Calculated properties

[PBE] MnNiP in P4/nmm: net magnetization = 0.00 μ_B/atom
[r2SCAN] Eu₂BeZnSi₂ in P6̄m2, hexagonal: net magnetization = 2.35 μ_B/atom
[r2SCAN+U] VBr3 in R-3c: net magnetization = 0.50 μ_B/atom
[r2SCAN] BaCu₂O₃ in Cmmm, orthorhombic: net magnetization = 0.00 μ_B/atom